Simulation summary

Within DFT (r2SCAN), an O atom (bonded to 3 Ga; 3.76 Å from the defect) at an O vacancy holding one H (charge -1; as H on metal; the missing O was bonded to 3 Ga; nearest metals Ga at 1.9 Å, Ga at 1.9 Å, Ga at 2.0 Å, Ga at 2.6 Å and Ga at 3.2 Å) in glassy Ga₂O₃ (remark: such values missed their lab check; a learned potential made the glass; metals trap two of the electrons) is found to have a NQCC C_Q for ¹⁷O of 4.53 MHz and a quadrupolar asymmetry parameter ηQ of 0.33.

I atom adsorbed on Ir(111) at a PF₃ precoverage of 2.9 nm⁻² (1.03 nm² cell) was studied in RPBE//rev-vdW-DF2 (remark: the same calculation in rev-vdW-DF2 missed its lab check on clean surfaces), where its adsorption energy (negative values indicate binding) equals -2.25 eV and its adsorption energy difference from the bare surface (positive if weaker) equals 0.12 eV.

Within r2SCAN+rVV10, the etch step (*N)SiF3 + HCl(g) → *NH + SiClF3(g) (HCl breaking the last Si-N back bond; once the site has reacted with 2 HF) on Si₃N₄ (amorphous, surface NH₂: 4.3 nm⁻², surface NH: 4.3 nm⁻²) (at the Si that starts bonded to F at 1.58, F at 1.58, F at 1.58 and N at 1.67 Å, whose 1.67 Å bond breaks, 1.16 nm² cell) (remark: this method missed its lab check on barriers; a higher saddle may lie on the way; a proton is already shared or passed in the adsorbed state; its edge-sharing tetrahedra may be unusually reactive; one patch of a glass that a learned potential made; one site of one small amorphous model; the surface is metastable, as it has a lower form) is found to have a forward barrier from the adsorbed state of 1.42 eV and an effective activation energy Ea,eff (largest rise from any state to any subsequent state, desorption included) of 1.51 eV.

Within LAK on r2SCAN geometries, an In atom (neighbours O at 2.05, 2.09 and 2.14 Å; nearest metal Zn at 3.14 Å; 1.86 Å from the defect) with the most spin in its sphere at an O vacancy with one H 4.2 Å away (charge 0; as H on metal; the missing O was bonded to 1 In and 2 Ga; the metals nearest to the vacant site are In at 1.9 Å, Zn at 2.0 Å, In at 2.4 Å, In at 2.5 Å and Ga at 3.4 Å) in In-Ga-Zn oxide (amorphous, 4:1:1 metal atomic ratio) (remark: a learned potential made the glass; the structure isn't a minimum in HSE06; this form is never the stable one in HSE06) is found to have a Ns↑ − Ns↓ in the atom's PAW sphere of 0.122 electrons, an α minus β p-electron population in the atom's PAW sphere of 0.102 electrons and an atomic d spin population ρd within the PAW radius of -0.005 electrons.

A (101̄0) slab of Sc (P6₃/mmc) (17.3 Å slab, relaxed in the 1×1 cell, cut between atomic planes 1.92 Å apart, for the Sc atom 1.00 Å below the outermost atom) was studied in DFT (r2SCAN) (remark: a lower, probably false magnetic state was set aside), where its outward displacement from the ideal bulk position equals -0.13 Å, its displacement parallel to the surface from the ideal bulk site equals 0.00 Å and its closest Sc–Sc separation equals 3.122 Å.

gaseous PdMe(PMe3) (name: methyl(trimethylphosphine)palladium) was studied in ωB97M-V//ωB97X-D3(BJ) (remark: not checked against measurements), where its adiabatic EA equals 1.28 eV.

Within DFT (r2SCAN), a Ga atom (bonded to 4 O; to 5 O without the defect; 2.46 Å from the defect) at an O vacancy holding one H (charge -1; as H on metal; the missing O was bonded to 2 Ga and 2 Zn; nearest metals Ga at 1.6 Å, Zn at 1.7 Å, Zn at 2.0 Å, Ga at 2.5 Å and Zn at 3.4 Å) in amorphous InGaZnO₄ quenched at 3 K/ps (remark: such values missed their lab check; a learned potential made the glass; it may ionize in a larger cell; metals trap two of the electrons, and in HSE06 such forms are almost never as stable as charge +1) is found to have a ⁷¹Ga C_Q of 17.8 MHz and a quadrupolar asymmetry parameter ηQ of 0.79.

Within DFT (r2SCAN), a periodically ordered alloy containing 1 N_Si per 16 Si lattice sites in Si (Fd3̄m) (neutral Si15N cell of symmetry R3m, in shear on (111) along [11-2], other stresses relaxed) (remark: the structure may change to another form before the highest stress; the cell distorts with no load, and only one orientation of that was followed) is found to have a length of the most stretched Si–Si bond at 16.6% shear strain of 2.443 Å, a length of the most stretched Si–Si bond at 20.1% shear strain of 2.455 Å, a length of the most stretched Si–Si bond at 23.6% shear strain of 2.467 Å, a length of the most stretched Si–Si bond at 27.1% shear strain of 2.479 Å, a length of the most stretched Si–Si bond at 30.6% shear strain of 2.493 Å and a length of the most stretched Si–Si bond at 34.1% shear strain of 2.507 Å.

Within DD-r2SCAN, P on Si's site next to interstitial H in alpha-quartz SiO2 (P3221) (net spin 0 μB at charge +2 and 1 μB at charge +1) (remark: it has rearranged away from the named sites; one charge is never the lowest (negative U); the pair isn't bound at some charges; from an extrapolated curve; such values missed their lab check) is found to have a relaxation energy in charge state +1, from the equilibrium geometry of charge state +2 of 4.79 eV.

Within rev-vdW-DF2, the band of the O-H stretch of OH bonded to two Al (the higher in wavenumber of 2 such; 2 modes per cell) at the reacting site before the step O-H* + RuCp2 → O-Ru(C5H5)* + CpH on hydroxylated α-Al2O3(0001), with 15.3 bridging OH per nm² (1.4 nm² cell) is found to have an average bond length for the stretching mode of 0.968 Å.

oxygen vacancy with incorporated nitrogen near the interface of amorphous HfO₂ on amorphous SiO₂, model 2 (0.3 Å into the amorphous HfO2 from interface 1) was studied in hybrid DFT (HSE06) (remark: one site in one model; the passivant doesn't stay bonded at the defect; includes a wider rearrangement of the stack; its depth differs with its charge; this method missed its lab check), where its +4/+1 trap level above the valence band edge of amorphous HfO₂ equals 1.28 eV.

the reaction CH3CH(CH3)CH3* → CH3CH(CH2)CH3* + H* on Al-terminated γ-TiAl(110) precovered with 4.4 Al(CH3) per nm² (1.37 nm² cell) was studied in r2SCAN+rVV10//rev-vdW-DF2 (remark: not checked against measurements; the slab's lower magnetic state isn't used), where its reaction energy for separately adsorbed reactants and products equals 0.95 eV.

The vacancy–Si complex (V_O–Si_Hf) in m-HfO₂ (on the O site with 3 Hf neighbours at a mean 2.08 Å, net spin 1 μB at charge +1 and 0 μB at charge 0, in a metastable form at charge 0) was studied in DD-r2SCAN (remark: one charge is never the lowest (negative U); the host also self-traps holes; such barriers missed their lab check, and real ones can be far lower), where its classical barrier for hole capture at charge state 0 (configuration-coordinate diagram) equals 2.28 eV.

Within r2SCAN+rVV10, a Pca2_1 ZrO₂ (001) slab in vacuum (6 cation layers) (polar axis c, 1×2 cell, with 2 × (OH⁻ added on the positive face and H⁺ added on the negative face), doped with 1 Mg for Zr and 1 O vacancy per 53 Å² cell, dopants in the outermost cation layer at the polarization's positive face) (remark: not checked against measurements; the doped film is only metastable; includes a lasting rearrangement of the host) is found to have a solution energy of magnesium for host + rock-salt MgO → Mg-doped host + monoclinic ZrO₂ of 0.443 eV per Mg.

Ag on B's site in Al7BN8 (Cm) (an ordered alloy, in the growth that favours it most, with chemical potentials relative to the elements of 0 eV for Ag and -1.72 eV for B) was studied in r2SCAN with HSE06 band edges (remark: the host itself is unstable; the chemical potentials are unsure; not converged with the cell's size; an unsure finite-size correction; not checked against measurements), where its formation energy at the VBM for charge state -4 equals 17.61 eV.

Within r2SCAN+rVV10, t-phase ZrO₂ (P42/nmc) doped with 6.25% Al (cation-site basis) and 3.12% H (anion-site basis) (stress-free, one quasi-random Zr30Al2O62H2 cell) is found to have a cell volume divided by the number of cation sites of 33.30 Å3.

The reaction AlI* + F* + SiI4(g) → AlI2* + SiFI3(g) at a top Al atom (originally bonded to 5 F) on α-AlF₃ (112̄0) (1.39 nm² cell) was studied in HSE06-D3(BJ)//r2SCAN+rVV10 (remark: not checked against measurements; a state may be metastable), where its energy of reaction for ligand uptake equals 0.37 eV.

Vacancy-mediated Co diffusion in NiSi₂ (Fm3̄m) (starting from Co on Si's site and a vacancy of Si, whose lowest pair has Co moved to Ni's site) was studied in DFT (r2SCAN), where its Q_Bader(Co), lowest-energy state equals -1.06 e, its m_Co, lowest-energy state equals 0 μB, its ΔV_rel (ground state) equals -18.4 Å3, its shortest Co–Si interatomic distance in the most stable configuration equals 2.24 Å and its shortest Co–Ni interatomic distance in the most stable configuration equals 2.54 Å.

Within ωB97M-V//ωB97X-D3(BJ), the gas-phase dissociative ionization e⁻ + Zn(SMe)2 → Zn(SMe) + SMe⁺ (rearranged) + 2 e⁻ (remark: not checked against measurements) is found to have a 0 K thermochemical threshold energy of 11.14 eV.

a slab model of the tetragonal Hf₀.₅Zr₀.₅O₂ (101) surface (P42/nmc, free-standing, 6 cation layers) (indexed on a 3.6 × 3.6 × 5.2 Å cell, Hf and Zr in alternate planes, with 2 H2O taken up on each face, doped with 2 Y for Hf and 1 O vacancy per 45 Å² cell, dopants in the second cation layer at the face with the higher vacuum level before doping) was studied in LDA on r2SCAN+rVV10 geometries (remark: the same calculation in r2SCAN+rVV10 missed its lab check), where its energy change on moving Y from the middle of the film to this layer (negative if favorable) equals -0.048 eV per Y.

An In atom (bonded to 5 O; to 6 O without the defect; 2.82 Å from the defect) at interstitial H (charge -1; as H on metal; nearest metals In at 1.8 Å, In at 2.2 Å, In at 2.8 Å, Ga at 3.6 Å and In at 3.6 Å) in In-Ga-Zn oxide (amorphous, 3:1:1 metal atomic ratio) was studied in LAK on r2SCAN geometries (remark: such values missed their lab check, which had only other elements; a learned potential made the glass; the structure isn't a minimum in HSE06; usually not the lowest form at this charge; includes a lasting rearrangement of the glass), where its ¹¹⁵In nuclear quadrupole coupling constant (C_Q) equals 333 MHz.

Interstitial Cr in wurtzite AlN (P63mc) (charge +3, 3 unpaired electrons, no free-carrier scattering, 1e20 defects/cm³) was studied in HSE06 (partly with r2SCAN force constants) + T-matrix and Boltzmann transport (remark: the same calculation in r2SCAN missed its lab check on dopants that give free carriers; the defect's scattering is probably a little low; leaves out scattering by the defect's spin or reorientation), where its average phonon-defect scattering rate at 2 THz equals 1.0 ns⁻¹, its average phonon-defect scattering rate at 3 THz equals 7.2 ns⁻¹, its average phonon-defect scattering rate at 4 THz equals 74 ns⁻¹, its average phonon-defect scattering rate at 6 THz equals 120 ns⁻¹, its average phonon-defect scattering rate at 8 THz equals 170 ns⁻¹ and its average phonon-defect scattering rate at 12 THz equals 240 ns⁻¹.

a bilayer of GaSe-type Ga2SSe (S-Ga-Ga-Se from the bottom) on GaSe in AbbA CaaC stacking (sites lettered from the bottom, anions in capitals, strained to a common lattice) was studied in DFT (LDA) (remark: not checked against measurements), where its VBM energy with the top-side vacuum level set to zero equals -5.559 eV and its CB edge position vs. top vacuum level equals -3.976 eV.

Within r2SCAN on r2SCAN+rVV10 geometries, one Ar atom in Ta₃N₅ with an amorphous structure (at one cell's bottleneck, in a ring of 5 Ta and 5 N atoms, centred 1.68 Å from the nearest atom of the undisturbed glass, closest contact Ar to N 2.50 Å) (remark: not checked against measurements; a learned potential made the glass; bonds of the glass change; a lower path may be missing) is found to have a permeation barrier (highest point on the lowest-barrier path through the glass, relative to the free gas) of 5.12 eV and a diffusion energy barrier ΔE_diff (top of the easiest pathway through the glass, with the lowest-energy site as zero) of 4.70 eV.

Interstitial Au in ZrSi2 (Cmcm) was studied in DFT (r2SCAN), where its Bader charge on Au equals -2.11 e, its Au site moment, m(Au) equals 0 μB, its defect relaxation volume equals 22.2 Å3, its shortest gold-silicon distance equals 2.38 Å and its shortest gold-zirconium distance equals 2.93 Å.

Within DD-r2SCAN, Zn on Ga's site next to a vacancy of As in zinc-blende GaAs (F-43m) (net spin 1 μB at charge +1 and 0 μB at charge 0, in a metastable form at charge 0) (remark: one charge is never the lowest (negative U); other motions may carry the capture; one vibration describes it poorly; from an extrapolated curve; such barriers missed their lab check, and real ones can be far lower) is found to have a Marcus barrier for conduction-band electron capture by the +1 charge state of 0.11 eV.

A Se atom (bonded to 3 Co of the surface) of reacted H2Se (split into Se (on Co) and 2 × H (on Co)) on Co(0001) (clean surface) (coverage 1.19 per nm²) was studied in PBEsol ΔSCF on r2SCAN+rVV10 geometries (remark: not checked against measurements; other products may be lower), where its work-function-corrected Se 3d5/2 binding energy shift vs. Se with 2 bonded H neighbours in H₂Se vapour (Φ of the adsorbate-free surface added) equals -3.69 eV.

Cu on La's site in hexagonal La2O3 (P-3m1) (net spin 0 μB at charge 0 and 1 μB at charge -1) was studied in DD-r2SCAN (remark: it has rearranged away from the named sites), where its configuration coordinate displacement ΔQ for the 0/-1 transition equals 2.45 amu^½ Å and its maximum atomic displacement between charge states 0 and -1 equals 0.27 Å.

The reaction Ga(CH3)2* + H* → GaCH3* + CH4(g) (elimination from an adsorbed fragment; the group's CH3 leaves with the other site's H) at two bonded surface atoms (In-H and N-Ga(CH3)2) on otherwise clean InN(10-10) (1.61 nm² cell) was studied in rev-vdW-DF2//r2SCAN+rVV10 (remark: not checked against measurements; a carrier lies partly on the slab's underside; the surface rearranged as it relaxed), where its overall reaction energy, products separated equals -0.02 eV, its energy of reaction to the adsorbed products (desorption not included) equals -0.19 eV and its E_des of the gaseous product equals 0.17 eV.

Within ωB97M-V//ωB97X-D3(BJ), the gas-phase dissociation Mo(CO)5(SMe2)⁺ → Mo(CO)5 + Me2S⁺ (remark: not checked against measurements; far from the other functionals) is found to have a 0 K dissociation energy of 2.77 eV.

Al_Ga with added F near the a-Al₂O₃/a-InGaZnO₄ interface (0.4 Å into the amorphous InGaZnO4 from interface 1) was studied in TASK (remark: one site in one model; the glass itself may hold the carrier; includes a wider rearrangement of the stack; involves a charge at which the stack's own anions bond to each other; the same calculation in HSE06 missed its lab check), where its +2/-1 trap level above the valence band edge of amorphous InGaZnO₄ equals 0.75 eV.

Within DFT (r2SCAN), interstitial Br in AuAl2 (Fm-3m) (most stable site, Br next to 4 Al and 1 Au, host Au displaced off the lattice sites) is found to have a Bader charge on Br of -1.04 e and a Br Bader volume of 29.0 Å3.